Computed values

Crystal, Symmetry, Theory, Remark, "Theoretical direct gap E_g,dir [eV]"
BiLiNa₃Cs₂As, Pm, LDA, doubtful: the gap is so narrow that the bands may be crossed or inverted, 0.180